First-principles data

According to N12, platinum substituting for ruthenium in tetragonal Ni₂RuW (#123) (site fraction 1/8) has a density of states within about 0.4 eV of the Fermi level of 0.784 states/eV per atom.
According to PBEsol, tetragonal GaTa₄B (#124) has a density of states within about 0.4 eV of the Fermi level of 0.478 states/eV per atom, a shear modulus (Hill average) of 141.6 GPa, a Young's modulus (Hill average) of 351.1 GPa, an elastic constant C11 of 376.0 GPa, an elastic constant C12 of 151.2 GPa and an elastic constant C13 of 146.4 GPa.
At the HSE06 level, cobalt substituting for copper (site 1 of 2) in tetragonal BiCu₃S₄ (#121) (Co doping level: 8.33%) shows a density of states within about 0.4 eV of the Fermi level of 0.294 states/eV per atom.
At the PBEsol level, hafnium substituting for molybdenum (next to 2 Mo and 6 V) in rhombohedral Mo₄V₃ (#148) (site fraction 1/16) shows a density of states within about 0.4 eV of the Fermi level of 0.813 states/eV per atom.